DFT results

W₂Mo₂Se₃Te₅ (#156), neutral Se vacancy (site 3 of 3), 36-atom supercell, elemental reference states / r2SCAN+rVV10 / formation enthalpy 3.7 eV